DFT results

Within r2SCAN meta-GGA, BaSr4Zn2TiN6 (P4/nmm, #129) is found to have a net magnetic moment of 0.00 μB/atom.

Ti4NbN5 (I4/m) was studied in r2SCAN meta-GGA, where its volume equals 9.7 Å³/atom.